| Formula | Space group | System | Theory | Remark | Principal ⁶⁷Zn hyperfine value (smallest in size) [MHz] | Principal ⁶⁷Zn hyperfine value (middle in size) [MHz] | Principal ⁶⁷Zn hyperfine value (largest in size) [MHz] |
|---|---|---|---|---|---|---|---|
| wurtzite ZnO | No. 186 | vacancy–vacancy defect pair (Va_Zn–Va_O), charge +2, spin 1, about Cs symmetry, nucleus: Zn with 4 O at 1.93 to 2.00 Å, 2.0 Å from the atom with the most spin, mean of 2 alike | hybrid DFT (HSE06) | the isotropic part lacks core polarization | -8.51 | -9.18 | -11.7 |
| monoclinic InGaZnO₄ | No. 10 | nitrogen–lithium defect pair (N_O–Li_Zn), Ga and Zn ordered in rows, charge -1, spin 1/2, on the O site with 2 Ga and 2 Zn at a mean 2.03 Å, about Cs symmetry, nucleus: Zn with 1 N at 1.96 Å and 3 O at 1.98 to 2.05 Å, 1.96 Å from the atom with the most spin | hybrid DFT (HSE06) | the isotropic part lacks core polarization | -25.4 | -26.5 | -29.8 |